Compound  Space group  System  Method  Remark  γ_surf [J/m2]  experimental value
Ca4H14Mg3(20-21) slab  No. 189  -  r2SCAN  -  0.70  -
LaO3W(001) slab  No. 62  -  r2SCAN  -  1.15  -
Ba4Sb2Se(211) slab  No. 122  -  r2SCAN+rVV10  perhaps lowered by a distortion  0.61  -
Co2Pd13Th5(110) slab  No. 12  non-spin-polarized  r2SCAN  -  1.56  -
AgNi3Pd5(100) slab  No. 107  -  r2SCAN  -  1.30  -
As2BaHg2O8(001) slab  No. 2  -  r2SCAN  -  0.33  -
Mn2NiSn  F-43m  (331) surface  r2SCAN  -  1.14  -
O2Si(211) slab  No. 217  -  r2SCAN  may be polar  1.33  O2Si (amorphous): mean surface energy = 0.27 J/m² (surface enthalpy)
Br2Cl4OTc2(20-3) slab  No. 12  -  r2SCAN+rVV10  -  0.17  -
Cr5La5O14(101) slab  No. 15  -  r2SCAN+U  -  1.48  -
gamma-O2Se(010) slab  -  -  r2SCAN+rVV10  -  0.58  -
Co2Mn3Si(110) slab  No. 227  -  r2SCAN  -  2.17  -
Cr2MnTe6V(0001) slab  No. 148  -  r2SCAN  -  0.50  -
CrMn2S3(010) slab  No. 72  -  r2SCAN  -  0.55  -
CuMg2Sn(311) slab  No. 216  -  r2SCAN+rVV10  -  0.12  -
CoMnSi2(110) slab  No. 4  -  r2SCAN  -  1.86  -
Nb4Mn6NiBe  P-3m1  (01-12) surface, no spin  PBEsol  -  3.33  -
AlLu2Ni9(101) slab  No. 65  -  r2SCAN  -  2.12  -
MnZn2  Fd-3m  (311) surface  r2SCAN  -  1.34  -
CrCs4O8Zn3(101) slab  No. 81  non-spin-polarized  r2SCAN  may be polar  0.31  -
CoHO2(110) slab  No. 60  non-spin-polarized  r2SCAN+rVV10  -  1.81  -
OZr3(2-1-12) slab  No. 162  -  r2SCAN  -  1.80  -
CaPd6S6Se2Ti(11-20) slab  No. 148  -  r2SCAN  -  0.57  -
Ba2O6PoZr(100) slab  No. 225  -  r2SCAN  -  0.81  -
PaMn2Ga2  I4/mmm  (103) surface  r2SCAN  -  1.59  -
Ca6Mg3Al  P21/m  (11-1) surface  r2SCAN  -  0.66  -
ReSiTa2(001) slab  No. 133  -  r2SCAN  -  2.61  -
SnPO3Cl3  P-1  (001) surface  r2SCAN  -  0.02  -
Be15Al4O21  P31m  (11-20) surface  r2SCAN  -  1.40  -
orthorhombic GaLiSe2(010) slab  -  -  r2SCAN  -  0.41  -
PtSc3Zn2(01-14) slab  No. 164  -  r2SCAN  -  1.53  -
BCMn3(130) slab  No. 63  -  r2SCAN  -  1.83  -